Task: estimate the RPBE//r2SCAN+rVV10 result for a rearranged form of α-cristobalite SiO2(101) with NH2, after adsorbing 3.7 HCl per nm² (1.63 nm² cell) (remark: the surface is metastable, as it has a lower form).
Answer: modification-induced vacuum level shift, measured against the potential deep inside the slab 1.76 eV

Q: What does PBEsol ΔSCF on r2SCAN+rVV10 geometries give for an O atom (bonded to O and 2 Hf of the surface) of adsorbed atomic O on amorphous HfO2 bearing 6.7 fluorine atoms per square nanometer (areal coverage of 0.84 per square nanometer) (remark: its lab check passed, but had no case like this; one small patch, and a learned potential made the glass; the surface is metastable, as it has a lower form; a bond of the surface opens; less sure, as electrons probably drifted into a level that the hole pulls down)?
A: The O 1s BE (vs. E_vac of the adsorbate-free surface, one-point calibration to experiment) is 537.85 eV and the O 1s binding energy shift relative to the substrate peak is 2.07 eV.

Task: estimate the r2SCAN on r2SCAN+rVV10 geometries result for a surface O atom (bonded to H and 2 Al, and to Al of the adsorbate; level with the adsorbate-free surface's top heavy atom) beside the adsorbed product of the step O-AlMe(OiPr)* + H2O → O-Al(OH)(OiPr)* + CH4 (earlier: AlMe2(OiPr) monomer binds at O-H and loses Me as CH4) on hydroxylated α-Al2O3(0001), with 15.3 bridging OH per nm² (coverage 0.73 per nm²) (remark: the product may have lower forms).
Answer: initial-state Bader charge of O (no core hole) -1.52 e and final-state Bader charge of O, including the core-hole charge -0.97 e

Task: estimate the r2SCAN+rVV10 result for the band of the bend of SiH bonded to Cl and two Si (the higher in wavenumber of 2 such; one mode per cell) at the reacting site before the step Cl* + H* → HCl(g) (with both atoms from the first of two neighbouring top atoms that aren't dimerised (SiH-Cl and GeH-H); each site atom also has an outer H) on otherwise H-terminated Si(001)-2×1 (2.4 nm² per periodic cell) (remark: not checked against measurements).
Answer: IR band intensity per simulation cell (electric field along the surface normal) 16 km/mol